Computed values

YMnRuC2 (space group I-4m2) was studied in r2SCAN, where its density of states at the Fermi energy equals 0.41 per eV per atom.
MgNi3Zn4 (space group P4/mmm) was studied in r2SCAN, where its density of states at the Fermi energy equals 0.42 per eV per atom.
Within r2SCAN, γ-brass Cu9Al4 is found to have a density of states at the Fermi energy of 0.22 per eV per atom.
Within r2SCAN, Y3Sc4 (space group C2/m) is found to have a density of states at the Fermi energy of 1.07 per eV per atom.